DFT results

Formula & Space group & System & Theory & Remark & Electronic DOS in a window of about ±0.2 eV centered on the Fermi energy [states/eV per atom] \\
\hline
Sr-Pt-Ga compound SrPtGa & P$\bar{6}$m2 & (11$\bar{2}$0) face, 10.8 Å film & DFT (PBEsol) & doubtful & 0.487 \\